First-principles data

BaBAsO5 (space group P3121)
functional: r²SCAN
B0: 84 GPa

monoclinic YRuF6 (space group C2/m)
functional: r²SCAN
atomic volume: 17 Å³/atom

orthorhombic HfNiGa2 (space group Cmcm)
functional: r²SCAN
remark: metallic, and in good metals electrons carry most of the heat
Pugh's ratio B/G: 1.92
vl: 4.96 km s⁻¹
transverse sound velocity: 2.75 km s⁻¹
average sound velocity: 3.06 km s⁻¹
Debye temperature TD: 370 K
glass limit of κ_lat: 0.96 W m-1 K-1

monoclinic Ca2AgZn (space group P21/m)
functional: r²SCAN
free-carrier plasma energy without interband screening: 4.70 eV
minimum unscreened plasma energy over polarizations: 3.82 eV
lowest plasmon energy: 4.02 eV
optical transparency window width ΔE above the plasmon: 0.00 eV
−ε′/ε″ (633 nm): 1.2
solar absorptance of an opaque sample: 25 %